Calculated properties

formula & symmetry & system & method & result \\
\hline
YScTe3 & P21/m, No. 11 & (010) surface plane, 4.2 Å film & PET-OMAD-S (machine-learned potential) & surface energy per unit area 0.45 J/m² \\
V2PtSi2 & P4/mbm, No. 127 & (100) surface plane, 12.4 Å film & HSE06 & calculated band gap 0.00 eV \\
ordered Sr0.5Ca2.5Zn2 & P4/mmm, No. 123 & (110) surface plane, 10.4 Å film & PBEsol & work function Φ 2.96 eV \\
BaAg4Zn4 & I4/m, No. 87 & (001) surface plane, 9.1 Å film & HSE06 & work function Φ 4.15 eV \\
Ti2MoGe2Si4 & C222, No. 21 & - & r²SCAN & D(E) averaged from about 0.4 eV below to about 0.4 eV above E_F 0.304 states/eV per atom \\
HfTa2N & P4/nmm, No. 129 & (100) surface plane, 9.8 Å film & PBEsol & D(E) averaged from about 0.2 eV below to about 0.2 eV above E_F 0.712 states/eV per atom \\
WNi8 & I4/mmm, No. 139 & (001) surface plane, 7.1 Å film & WC & calculated band gap 0.00 eV \\
KMnSbCl6 & P312 & - & r²SCAN & largest local spin magnetic moment μ_spin 4.527 μ_B \\
LaCuO3 & P21/c, No. 14 & - & r2SCAN+D4 & directional harmonic mean hole mass ⟨1/m_h*⟩⁻¹ 2.757 m₀ \\
CoAu2AgIn & P3m1 & (11-20) surface, 4.3 Å film & HISS & calculated band gap 0.00 eV \\
MoVPt2Se8 & P2, No. 3 & freestanding sheet, 1 layer & rVV10 & ionization potential (IP) 5.06 eV \\
Cd4ZnHgS3Te3 & Cm, No. 8 & - & HSE06 & calculated band gap 0.75 eV \\